Simulation summary

compound; space group; case; functional; change of the net moment by a vacancy [μB]
Ag₂HgS₃SeSn; Cm, No. 8; V_S[0] center; DFT-HSE06; 0.00